Simulation summary

SrBC2 (space group C2/m) by r2SCAN+rVV10 -> mean atomic volume 14 Å3/atom
Rh3GaFeCu3O9 (space group P3m1) by r2SCAN+U -> formation energy -1.1 eV atom⁻¹